bare Cu(111), methanesulfonic acid adsorbed, 0.88 nm² cell | transition-state theory on rev-vdW-DF2//r2SCAN+rVV10 (remark: this method missed its lab check on desorption) | Arrhenius activation energy of molecular desorption (250 °C): 0.43 eV | log10 of the rate constant of molecular desorption in s⁻¹ (150 °C): 11.4 | log10 of the rate constant of molecular desorption in s⁻¹ (250 °C): 12.4 | log10 of the rate constant of molecular desorption in s⁻¹ (350 °C): 13.1
amorphous Al2O3 with 7.2 OH per nm², HfCl4 adsorbed on a full inhibitor layer of ethanol (bound by EtOH + OH* → C2H5O* + H2O; 5.4 per nm²), less one molecule per cell,, 1.11 nm² cell | transition-state theory on HSE06-D3(BJ)//r2SCAN+rVV10 (remark: not checked against measurements; one patch of a glass that a learned potential made; the slab has a lower form; with estimated vibrations) | Arrhenius activation energy of molecular desorption (250 °C): 1.55 eV | log10 of the rate constant of molecular desorption in s⁻¹ (150 °C): -0.8 | log10 of the rate constant of molecular desorption in s⁻¹ (250 °C): 2.8 | log10 of the rate constant of molecular desorption in s⁻¹ (350 °C): 5.2
clean TiN (100) facet, N,N-dimethylaniline adsorbed, supercell area of 1.16 nm² | transition-state theory on optB88-vdW//r2SCAN+rVV10 (remark: not checked against measurements) | Arrhenius activation energy of molecular desorption (250 °C): 1.31 eV | log10 of the rate constant of molecular desorption in s⁻¹ (150 °C): 2.9 | log10 of the rate constant of molecular desorption in s⁻¹ (250 °C): 6.0 | log10 of the rate constant of molecular desorption in s⁻¹ (350 °C): 8.0 | log10 of the rate constant of molecular desorption in s⁻¹ (450 °C): 9.4
methyl-terminated amorphous SiO2 with residual OH (2.8 Si-CH3 and 1.4 OH per nm²), a model of SiOCH, MoCl5 adsorbed on a full inhibitor layer of bis(dimethylamino)dimethylsilane (bound by SiMe2(NMe2)2 + H* → SiC4H12N* + C2H7N; 0.7 per nm²), supercell area of 1.45 nm² | transition-state theory on r2SCAN+rVV10 (remark: not checked against measurements; one patch of a glass that a learned potential made; the adsorbed precursor is ionized, so this holds only at about one per cell; the slab may have a lower form; with estimated vibrations) | Arrhenius activation energy of molecular desorption (400 °C): 0.73 eV | log10 of the prefactor of molecular desorption in s⁻¹ (400 °C): 16.5 | log10 of the rate constant of molecular desorption in s⁻¹ (250 °C): 9.5 | log10 of the rate constant of molecular desorption in s⁻¹ (400 °C): 11.1 | log10 of the rate constant of molecular desorption in s⁻¹ (550 °C): 12.1
bare Ru(0001) slab, HfCl4 adsorbed on a full inhibitor layer of acetylacetone (enol) (bound by Hacac → C5H7O2* + ½ H2; 2.5 per nm²), less one molecule per cell,, supercell area of 1.57 nm² | transition-state theory on r2SCAN+rVV10 (remark: not checked against measurements; with estimated vibrations) | Arrhenius activation energy of molecular desorption (250 °C): 1.53 eV | log10 of the prefactor of molecular desorption in s⁻¹ (250 °C): 17.6 | log10 of the rate constant of molecular desorption in s⁻¹ (150 °C): -0.6 | log10 of the rate constant of molecular desorption in s⁻¹ (250 °C): 2.9 | log10 of the rate constant of molecular desorption in s⁻¹ (350 °C): 5.2
amorphous Si3N4 film surface with NH2 and NH site densities of 4.3 and 4.3 nm⁻², respectively, RuO4 adsorbed, supercell area of 1.16 nm² | transition-state theory on rev-vdW-DF2//r2SCAN+rVV10 (remark: not checked against measurements; an electron probably moves on adsorption; its electronic state is in doubt; one patch of a glass that a learned potential made; the slab has a lower form) | Arrhenius activation energy of molecular desorption (250 °C): 0.59 eV | log10 of the rate constant of molecular desorption in s⁻¹ (150 °C): 10.8 | log10 of the rate constant of molecular desorption in s⁻¹ (250 °C): 12.2 | log10 of the rate constant of molecular desorption in s⁻¹ (350 °C): 13.1
amorphous HfO2 with 6.7 OH per nm², HfCl4 adsorbed on a full inhibitor layer of butylamine (bound by BuNH2 + OH* → C4H10N* + H2O; 4.2 per nm²), 1.19 nm² cell | transition-state theory on optB88-vdW//r2SCAN+rVV10 (remark: not checked against measurements; it binds more strongly between the inhibitors; one patch of a glass that a learned potential made; rates may be too high at low temperature; with estimated vibrations) | Arrhenius activation energy of molecular desorption (250 °C): 0.65 eV | log10 of the rate constant of molecular desorption in s⁻¹ (150 °C): 10.9 | log10 of the rate constant of molecular desorption in s⁻¹ (250 °C): 12.4
amorphous Ta2O5 film surface with an areal OH density of 4.7/nm², bis(cyclopentadienyl)dimethylhafnium adsorbed, supercell area of 1.27 nm² | transition-state theory on optB88-vdW//r2SCAN+rVV10 (remark: not checked against measurements; one patch of a glass that a learned potential made; the slab has a lower form) | Arrhenius activation energy of molecular desorption (250 °C): 1.35 eV | log10 of the rate constant of molecular desorption in s⁻¹ (150 °C): 2.6 | log10 of the rate constant of molecular desorption in s⁻¹ (250 °C): 5.7 | log10 of the rate constant of molecular desorption in s⁻¹ (350 °C): 7.7 | log10 of the rate constant of molecular desorption in s⁻¹ (450 °C): 9.2
amorphous TiO2 film surface with an areal OH density of 4.1/nm², HfCl4 adsorbed on a full inhibitor layer of butylphosphonic acid (bound by BuPO3H2 + OH* → PC4H10O3* + H2O; 3.4 per nm²), supercell area of 1.46 nm² | transition-state theory on HSE06-D3(BJ)//r2SCAN+rVV10 (remark: not checked against measurements; one patch of a glass that a learned potential made; with estimated vibrations) | Arrhenius activation energy of molecular desorption (250 °C): 1.73 eV | log10 of the rate constant of molecular desorption in s⁻¹ (150 °C): -3.3 | log10 of the rate constant of molecular desorption in s⁻¹ (250 °C): 0.7 | log10 of the rate constant of molecular desorption in s⁻¹ (350 °C): 3.4
4H-SiC(0001), with one OH on each top Si atom, HfCl4 adsorbed, 0.98 nm² cell | transition-state theory on r2SCAN+rVV10 (remark: not checked against measurements; on the hexagonally stacked one of this polytype's two terraces) | Arrhenius activation energy of molecular desorption (250 °C): 1.08 eV | log10 of the prefactor of molecular desorption in s⁻¹ (250 °C): 18.1 | log10 of the rate constant of molecular desorption in s⁻¹ (150 °C): 5.2 | log10 of the rate constant of molecular desorption in s⁻¹ (250 °C): 7.7 | log10 of the rate constant of molecular desorption in s⁻¹ (350 °C): 9.3 | log10 of the rate constant of molecular desorption in s⁻¹ (450 °C): 10.5
bare W(110) slab, dicarbonyl(methylcyclopentadienyl)(nitrosyl)molybdenum adsorbed on a full inhibitor layer of (dimethylamino)trimethylsilane (bound by SiMe3(NMe2) → SiC5H14N* + ½ H2; 2.0 per nm²), less one molecule per cell,, supercell area of 1.48 nm² | transition-state theory on optB88-vdW//r2SCAN+rVV10 (remark: not checked against measurements; with estimated vibrations) | Arrhenius activation energy of molecular desorption (250 °C): 5.56 eV | log10 of the rate constant of molecular desorption in s⁻¹ (150 °C): -44.1 | log10 of the rate constant of molecular desorption in s⁻¹ (250 °C): -31.4 | log10 of the rate constant of molecular desorption in s⁻¹ (350 °C): -22.9
bare Mo(110), hexanethiol adsorbed, 1.12 nm² cell | transition-state theory on optB88-vdW//r2SCAN+rVV10 (remark: not checked against measurements) | Arrhenius activation energy of molecular desorption (250 °C): 2.01 eV | log10 of the rate constant of molecular desorption in s⁻¹ (150 °C): -5.4 | log10 of the rate constant of molecular desorption in s⁻¹ (250 °C): -0.8 | log10 of the rate constant of molecular desorption in s⁻¹ (350 °C): 2.3 | log10 of the rate constant of molecular desorption in s⁻¹ (450 °C): 4.5